First-principles data

An O atom (neighbours Ga at 1.83 Å (which has 4 O), Ga at 1.83 Å (3 O), Zn at 2.06 Å (5 O); 3.17 Å from the defect) at an O vacancy (charge +1; the missing O was bonded to 3 Ga; nearest metals Ga at 1.9 Å, Ga at 2.1 Å, Ga at 2.4 Å, Ga at 2.8 Å and Zn at 3.1 Å) in amorphous Ga-Zn-O with Ga:Zn = 2:1 was studied in LAK on r2SCAN geometries (remark: not checked against measurements; a learned potential made the glass; this form is never the stable one in HSE06), where its oxygen-17 isotropic hyperfine coupling (HFC) equals -42.1 MHz, its principal value of A(¹⁷O) with the smallest magnitude equals -32.3 MHz, its principal ¹⁷O hyperfine coupling constant of intermediate magnitude equals -32.6 MHz and its largest-magnitude principal value of the ¹⁷O hyperfine tensor equals -61.4 MHz.
The N_Se defect in wurtzite CdSe was studied in HSE06 hybrid DFT (remark: spin-orbit coupling matters here, and is left out; a lower state may be missing; not checked against measurements), where its (0/-) charge transition level above the VBM equals 0.40 eV and its (0/-) charge transition level below the CBM equals 1.18 eV.
Within scalar-relativistic ωB97M-V, a free pair of neutral boron and titanium atoms (lowest-lying state found, central collision (b = 0), energy in the centre-of-mass frame) (remark: not checked against measurements) is found to have a r_min at 1000 eV of 0.3065 Å and a r_min at 3000 eV of 0.1825 Å.
Within r2SCAN+rVV10, atomic H adsorbed on β-Si3N4(0001) with 6.0 Si-H and 6.0 NH per nm² (0.67/nm² coverage) is found to have a slab deformation energy of 0.00 eV, an adsorbate-surface interaction energy relative to the deformed fragments of -0.13 eV, a non-local van der Waals contribution to the adsorption energy of -0.05 eV, a change in zero-point energy upon adsorption of 0.04 eV and a highest-frequency harmonic mode of the adsorbate of 252 cm-1.
Within r2SCAN-D4//ωB97X-D3(BJ), gaseous Pt(CO)2(NCMe) (name: (acetonitrile)dicarbonylplatinum) (remark: not checked against measurements) is found to have an ionization energy without geometry relaxation of 8.19 eV, an adiabatic ionization energy of 7.35 eV, an adiabatic EA (anion relaxes to weakly associated fragments) of 1.14 eV and an anion vertical detachment energy (anion consists of loosely bound fragments) of 1.66 eV.
Within CCSD(T)//ωB97X-D3(BJ), the gas-phase oxidative addition of H2 to RhCl3 to form RhH2Cl3 (remark: the same calculation in ωB97M-V missed its lab check on transition metals' reaction enthalpies; a ground state's spin is unsure; a species has a lower, rearranged form; the bond is only partly broken in the product) is found to have a H(products) − H(reactants) at 298 K of -13.4 kJ mol⁻¹.
An O atom (bonded to 1 In and 2 Ga; 2.67 Å from the defect) at an O vacancy (charge 0; the missing O was bonded to 1 In, 1 Ga and 1 Zn; nearest metals Zn at 1.7 Å, Ga at 1.7 Å, In at 2.5 Å, Ga at 2.6 Å and In at 2.9 Å) in amorphous InGaZnO4 was studied in r2SCAN meta-GGA (remark: not checked against measurements; a learned potential made the glass; includes a lasting rearrangement of the glass; with the core hole its sign may differ), where its initial-state ΔBE(O 1s) vs. the O mean in the defect-free film equals 0.29 eV and its change in the atom's initial-state O 1s binding energy on introducing the defect equals 0.49 eV.
Ga-As bond breaking by OH⁻(aq) in GaAs modeled as a GaCl2(H2O)-AsH2 cluster (3 further explicit waters, etchant at 1 mol/L, an alternative to the lowest path found, hydrolysis) was studied in LC-ωPBE-D3(BJ)/SMD//B3LYP-D4 (remark: this method missed its lab check; the metal has fewer neighbors than in many solids, so may react far more easily than its film; the metal may hold too few waters; ωB97M-V's barriers on metals are below measured ones), where its overall free-energy barrier ΔG‡ (25 °C, largest climb from the reactants or any earlier minimum) equals 119.6 kJ mol⁻¹.
Within PBE0-D3(BJ)//ωB97X-D3(BJ), the gas-phase reaction TiCl4 + Si(CH3)(OSiH3)3 → Ti(CH3)Cl3 + SiCl(OSiH3)3 (second reactant: a molecular model of a methyl; surface modeled: a low-k organosilicate) (remark: not checked against measurements; another of the model's groups binds in the highest saddle, which may lie too low) is found to have a Δ‡H at 298 K (singlet PES, referenced to separated reactants) of 151.7 kJ mol⁻¹.
Within r2SCAN+rVV10, the reaction RuCp2 → C10H9Ru* + H* (by C-H scission, and then H2O leaves to the gas, taking the surface's OH with it; RuCp2 = bis(cyclopentadienyl)ruthenium) on native copper oxide modeled as Cu2O(100) with 5.6 bridging OH nm⁻² (1.43 nm² surface unit cell) (remark: this method missed its lab check on barriers; a lower path may exist) is found to have an Ea from the adsorbed state of 1.54 eV and a saddle-point energy relative to the isolated reactants of 0.64 eV.
gaseous HfH(vinyl)3 (name: hydridotrivinylhafnium) was studied in binary-encounter-Bethe (BEB) theory on Hartree-Fock orbitals with an ωB97M-V threshold (remark: not checked against measurements; Hartree-Fock's electronic state may differ from DFT's), where its Maxwellian-averaged ionization rate coefficient at an electron temperature of 2 eV equals 6e-16 m³/s, its Maxwellian-averaged ionization rate coefficient at an electron temperature of 3 eV equals 4.7e-15 m³/s, its Maxwellian-averaged ionization rate coefficient at an electron temperature of 5 eV equals 2.9e-14 m³/s and its Maxwellian-averaged ionization rate coefficient at an electron temperature of 10 eV equals 1.4e-13 m³/s.
Within HSE06 hybrid DFT, the Pd_Si defect in α-quartz SiO2 (total magnetization (μB): 2 for q = 0, 1 for q = -1, metastable minimum for q = 0) (remark: a lower state was found; such values missed their lab check) is found to have a Franck–Condon energy EFC in final charge state 0, from the ground-state geometry of initial charge state -1 of 0.98 eV, a Huang–Rhys factor on the q = 0 potential energy surface, starting from the q = -1 structure of 38, a ħΩ (charge 0, 0/-1 configuration coordinate) of 18 meV, a Franck–Condon energy EFC in final charge state -1, from the ground-state geometry of initial charge state 0 of 1.04 eV, a Huang–Rhys factor on the q = -1 potential energy surface, starting from the q = 0 structure of 36 and a ħΩ (charge -1, 0/-1 configuration coordinate) of 21 meV.
Within DFT-LDA, layered hexagonal (held flat) Al0.75Sc0.25N with Ca on 6.25% of the cation sites and compensating vacancies on 2.08% of the N sites (stress-free, one quasi-random Al33Sc12Ca3N47 cell) (remark: not checked against measurements) is found to have a total energy relative to the wurtzite structure of 44.3 meV per formula unit.
The Cu_Si defect in sinoite (Si2N2O) (charge 0, spin 3/2, about C1 symmetry, nucleus: Si with 1 O at 1.61 Å and 3 N at 1.70 to 1.75 Å, 3.11 Å from the atom with the most spin) was studied in PBEsol on HSE06 geometries (remark: the isotropic part lacks core polarization), where its ²⁹Si isotropic hf coupling (Axx + Ayy + Azz)/3 equals 5.22 MHz and its anisotropic ²⁹Si hyperfine constant b (A∥ = a + 2b) equals -0.62 MHz.
Within GGA-PBEsol, perovskite-phase SrTiO3 (epitaxial (111) film, misfit strain -1%, P1 symmetry, a ≤ b ≤ c in pseudocubic notation) (remark: not checked against measurements; functionals disagree on whether it's polar; the soft mode is very sensitive to the pseudopotentials; the cell is polar, so this may be a frozen ferroelectric's response; its symmetry isn't settled; omits the quantum motion that keeps real SrTiO3 non-polar) is found to have a point-charge polarization with formal ionic charges of 6.3 μC cm⁻².
isolated Bi atom on defective free-standing ML 1H-TaS2 (one V_S, upper S sublayer) (adsorbed from above) was studied in rev-vdW-DF2, where its q_Bader(Bi) equals 0.30 e, its Hirshfeld magnetic moment of Bi equals 0.00 Bohr magnetons, its total magnetisation equals 0 Bohr magnetons and its shortest Bi–Ta interatomic distance equals 3.05 Å.
Within HSE06 on r2SCAN geometries, an O atom (of a hydroxyl; neighbours Zn at 2.01 Å (which has 4 O), In at 2.19 Å (6 O), Zn at 2.28 Å (5 O); H at 0.974 Å; 0.97 Å from the defect) at an O vacancy holding two H (charge +2; as one H on metal and a hydroxyl; the missing O was bonded to 2 Ga and 1 Zn; nearest metals Ga at 1.8 Å, Zn at 1.9 Å, Ga at 2.0 Å, Ga at 3.2 Å and Ga at 3.4 Å) in a-InGaZnO (In:Ga:Zn = 1:1:4) (remark: such values missed their lab check; a learned potential made the glass) is found to have a ¹⁷O quadrupolar coupling constant C_Q of -5.74 MHz and an asymmetry parameter of the nuclear quadrupole interaction of 0.75.
Within RPBE//r2SCAN+rVV10, the reaction O-SiMe3* + ZnEt2 → O-ZnEt* + SiMe3Et (inhibitor's displacement; following O-H* + SiMe3(NMe2) → O-SiMe3* + HNMe2; the grafted Si is bonded to one O of the surface) on hydroxylated α-Al2O3(0001) with 15.3 bridging OH/nm² (surface cell area 1.37 nm²) (remark: not checked against measurements) is found to have an adsorption energy prior to reaction, negative for binding of 0.61 eV, a net reaction energy including product desorption, from separated reactants to separated products of -0.36 eV, a ΔE_rxn from the separated reactants to the separated products, at the most favourable site found of -0.62 eV, a reaction energy from separated reactants to adsorbed products, before desorption of 0.01 eV and a desorption energy E_des (gaseous product) of -0.37 eV.
the F-loss channel forming CH3CFCH3⁻ in DEA to gaseous CH3CF2CH3 (parent molecule: 2,2-difluoropropane) was studied in CCSD(T)//ωB97X-D3(BJ) (remark: not checked against measurements), where its 0 K thermochemical limit for the reaction equals 5.03 eV.
Ti(N(CH3)2)3(NH2)Cp adsorbed on N/Ti-terminated TiN(100) was studied in rev-vdW-DF2 (remark: this method missed its lab check; some starts fell apart, so it may be short-lived), where its ΔE_form (ref. Ti(s), CH4(g), NH3(g), H2(g)) equals 7.78 eV.
Within transition-state theory on optB88-vdW//r2SCAN+rVV10, the reaction Hf(NMe2)4 → C8H23HfN4* + H* (by C-H scission; Hf(NMe2)4 = tetrakis(dimethylamido)hafnium) at a full inhibitor layer of (dimethylamino)trimethylsilane (bound by SiMe3(NMe2) + H* → SiC3H9* + C2H7N; 2.5 per nm²) on OH-terminated disordered RuO2 layer on Ru(0001) at 3.8 OH/nm², modelling native ruthenium oxide (lateral cell area 1.57 nm², under 10 Pa of gas) (remark: not checked against measurements; its electronic state is in doubt; one patch of a glass that a learned potential made; the product can fall back, so it assumes a further step that takes 1 s; with estimated vibrations) is found to have a base-10 logarithm of the per-site net rate in s⁻¹ at 150 °C, assuming no competing reactions of -18.6, a base-10 logarithm of the per-site net rate in s⁻¹ at 250 °C, assuming no competing reactions of -18.6 and a base-10 logarithm of the per-site net rate in s⁻¹ at 350 °C, assuming no competing reactions of -18.5.
H atom transfer from adsorbed CH3NH2 to the Si-terminated C54-TiSi2(111) surface, leaving CH3NH* was studied in harmonic transition-state theory on r2SCAN+rVV10//rev-vdW-DF2 (remark: the same calculation in rev-vdW-DF2 missed its lab check on barriers), where its log10 k_fwd (s⁻¹) at 200 °C equals 5.3, its log10 k_fwd (s⁻¹) at 300 °C equals 6.6, its log10 k_fwd (s⁻¹) at 400 °C equals 7.5, its log10 of the reverse reaction rate per site in s⁻¹ at unit coverages and 300 °C equals 2.3 and its common logarithm of the reaction probability per molecule striking the surface from the gas at 300 °C equals -2.9.
A Si atom (bonded to 3 Si at 2.37 to 2.39 Å; 3.8 Å from the defect's centre; 0.3 Å into the Si from the Si/SiO2 interface at the channel's lower face) at interstitial H (charge -1; 2.3 Å into the amorphous SiO2 from the SiO2/HfO2 interface nearest the channel's lower face) in a stack of HfO2/SiO2/Si(110) was studied in HSE06 ΔSCF (remark: atoms' shifts narrowly missed their lab check; one small model of the interface; a bond of the stack has broken; the frozen core made Si's shifts 12% too large in test molecules), where its ΔEB(Si 2p) relative to the same atom in the defect-free system equals -1.50 eV.
Within RPBE-D3//r2SCAN+rVV10, CH3CH2SH(ads) on the clean (10-10) face of AlN (coverage 1.08 per nm², reacted: split into C2H5S (on Al) and H (on N), 1 S-H bond opened) (remark: not checked against measurements; other products may be lower) is found to have a reaction energy for chemisorption from the gas, with reaction at the surface (negative = exothermic) of -2.96 eV.
Within scalar-relativistic LDA, a free pair of neutral hydrogen and lanthanum atoms (lowest-energy state found, with respect to the isolated atoms) (remark: not checked against measurements) is found to have an E_int at R = 0.6 Å of 86.72 eV, an E_int at R = 0.7 Å of 53.15 eV, an E_int at R = 0.8 Å of 32.64 eV, an E_int at R = 0.9 Å of 19.93 eV, an E_int at R = 1 Å of 11.93 eV and an E_int at R = 1.1 Å of 6.792 eV.
Within harmonic transition-state theory on r2SCAN+rVV10//rev-vdW-DF2, the O-transfer step from adsorbed CH2CH(CH2)O to the Mo(321) surface, CH2CH(CH2)O* → CH2CHCH2* + O* (remark: the same calculation in rev-vdW-DF2 missed its lab check on barriers) is found to have a log10 k_fwd (s⁻¹) at 200 °C of 11.1, a log10 k_fwd (s⁻¹) at 300 °C of 11.5, a log10 k_fwd (s⁻¹) at 400 °C of 11.8 and a log10 of the reverse reaction rate per site in s⁻¹ at unit coverages and 300 °C of -4.3.
Within rev-vdW-DF2, CF3 adsorbed on Ir(211) is found to have a smallest bond length between C of the adsorbate and Ir of the surface of 2.05 Å and a r_max(F–C), adsorbate-internal bonds of 1.45 Å.
Within scalar-relativistic Hartree-Fock, an isolated pair of neutral As and Y atoms (lowest electronic state found, relative to the separate atoms) (remark: not checked against measurements) is found to have an E_int at R = 0.7 Å of 630.5 eV, an E_int at R = 0.8 Å of 383.9 eV, an E_int at R = 0.9 Å of 247.3 eV, an E_int at R = 1 Å of 164.4 eV, an E_int at R = 1.1 Å of 110.6 eV and an E_int at R = 1.2 Å of 74.40 eV.
Within HSE06 on r2SCAN geometries, a Ga atom (bonded to 4 O; 3.79 Å from the defect) at interstitial H (charge +1; as a hydroxyl; nearest metals Ga at 2.4 Å, Ga at 2.4 Å, In at 2.9 Å, In at 3.1 Å and Ga at 3.1 Å) in a-InGaZnO (In:Ga:Zn = 2:2:1) (remark: such values missed their lab check; a learned potential made the glass) is found to have a ⁷¹Ga quadrupolar coupling constant C_Q of 12.4 MHz.
Nb3Al2C [P4132] was studied in r2SCAN meta-GGA, where its lattice parameter a equals 7.096 Å.
An O atom (bonded to 4 In; 3.65 Å from the defect) at an O vacancy (charge 0; the missing O was bonded to 2 In and 2 Zn; nearest metals Zn at 1.7 Å, In at 1.7 Å, In at 2.3 Å, Zn at 3.0 Å and Ga at 3.5 Å) in a-InGaZnO (In:Ga:Zn = 1:1:2) was studied in r2SCAN meta-GGA (remark: such values missed their lab check; a learned potential made the glass; the structure isn't a minimum in HSE06), where its ¹⁷O quadrupolar coupling constant C_Q equals -2.47 MHz and its asymmetry parameter of the nuclear quadrupole interaction equals 0.13.
An O atom (bonded to 2 Ga and 1 Zn at 1.88 to 1.99 Å) in amorphous Ga-Zn oxide (Ga:Zn = 5:1) (defect-free, quenched sample 2) was studied in r2SCAN with semicore states (remark: such values missed their lab check; a learned potential made the glass), where its ¹⁷O quadrupolar coupling constant C_Q equals 2.96 MHz.